Calculated properties

compound & space group & system & functional & remark & result \\
\hline
VSi2 & P6222 & Ni on Si's site & DFT (PBEsol) & not checked against measurements & defect formation energy relative to the lowest-energy Ni site at the V-rich limit where a native defect becomes spontaneous 0.00 eV; defect formation energy relative to the lowest-energy Ni site at the Si-rich limit where a native defect becomes spontaneous 3.36 eV; relative formation energy of Ni (most stable site = 0) at chemical potentials midway between the two limits 0.70 eV \\
zirconium disilicide (ZrSi$_{2}$) & Cmcm, no. 63 & off-center Ni on the Zr site & DFT (PBEsol) & not checked against measurements & defect formation energy relative to the lowest-energy Ni site at the Zr-rich limit where a native defect becomes spontaneous 4.09 eV; defect formation energy relative to the lowest-energy Ni site at the Si-rich limit where a native defect becomes spontaneous 0.00 eV; relative formation energy of Ni (most stable site = 0) at chemical potentials midway between the two limits 1.35 eV \\
titanium monosilicide (TiSi) & Pnma, no. 62 & Ni$_\text{Si}$ & r2SCAN meta-GGA & not checked against measurements & defect formation energy relative to the lowest-energy Ni site at the Ti-rich limit where a native defect becomes spontaneous 0.00 eV; defect formation energy relative to the lowest-energy Ni site at the Si-rich limit where a native defect becomes spontaneous 2.66 eV; relative formation energy of Ni (most stable site = 0) at chemical potentials midway between the two limits 0.00 eV \\
scandium trialuminide (Al$_{3}$Sc) & Pm$\bar{3}$m, no. 221 & off-center Ni on the Sc site & r2SCAN meta-GGA & not checked against measurements & defect formation energy relative to the lowest-energy Ni site at the Al-rich limit where a native defect becomes spontaneous 0.00 eV; defect formation energy relative to the lowest-energy Ni site at the Sc-rich limit where a native defect becomes spontaneous 3.15 eV; relative formation energy of Ni (most stable site = 0) at chemical potentials midway between the two limits 1.42 eV \\
tantalum disilicide (TaSi$_{2}$) & P6$_{2}$22, no. 180 & Ni$_\text{Ta}$ & RPBE & not checked against measurements & defect formation energy relative to the lowest-energy Ni site at the Ta-rich limit where a native defect becomes spontaneous 3.61 eV; defect formation energy relative to the lowest-energy Ni site at the Si-rich limit where a native defect becomes spontaneous 0.00 eV; relative formation energy of Ni (most stable site = 0) at chemical potentials midway between the two limits 0.79 eV \\
copper dialuminide (CuAl$_{2}$) & I4/mcm, no. 140 & Ni$_\text{Cu}$ & r2SCAN meta-GGA & not checked against measurements & defect formation energy relative to the lowest-energy Ni site at the Cu-rich limit where a native defect becomes spontaneous 0.00 eV; defect formation energy relative to the lowest-energy Ni site at the Al-rich limit where a native defect becomes spontaneous 0.00 eV; relative formation energy of Ni (most stable site = 0) at chemical potentials midway between the two limits 0.00 eV \\
tungsten disilicide (WSi$_{2}$) & I4/mmm, no. 139 & Ni$_\text{W}$ & r2SCAN meta-GGA & not checked against measurements & defect formation energy relative to the lowest-energy Ni site at the W-rich limit where a native defect becomes spontaneous 4.67 eV; defect formation energy relative to the lowest-energy Ni site at the Si-rich limit where a native defect becomes spontaneous 0.00 eV; relative formation energy of Ni (most stable site = 0) at chemical potentials midway between the two limits 0.54 eV \\
cobalt monosilicide (CoSi) & P2$_{1}$3, no. 198 & Ni$_\text{Co}$ & DFT (PBEsol) & not checked against measurements & defect formation energy relative to the lowest-energy Ni site at the Co-rich limit where a native defect becomes spontaneous 0.49 eV; defect formation energy relative to the lowest-energy Ni site at the Si-rich limit where a native defect becomes spontaneous 0.00 eV; relative formation energy of Ni (most stable site = 0) at chemical potentials midway between the two limits 0.00 eV \\